Computed values

| compound | symmetry | method | result |
|---|---|---|---|
| ScHfP2 | I4_1/amd | r2SCAN | wavelength (dip in reflectance) 660 nm; reflectance (dip in reflectance) 30 % |
| Ta3Si2 | P4/mbm | r2SCAN | mean Bader charge (Ta) 0.81 e; mean Bader charge (Si) -1.21 e |